Computed values

Compound & Symmetry & Functional & Remark & Energy of mixing ΔE$_{mix}$ (reference states: SrCu$_{3}$O$_{4}$ and SrCo$_{3}$O$_{4}$, both in space group P4/mmm) [meV atom⁻¹] \\
\hline
CuCo$_{2}$SrO$_{4}$ & P4/mmm, #123 & DFT (r2SCAN) & doubtful: the cell and its end members may not have kept one structure & 2.437 \\
SrCoCu2O4 & P4/mmm & DFT (PBEsol) & doubtful: the cell and its end members may not have kept one structure & -31.80 \\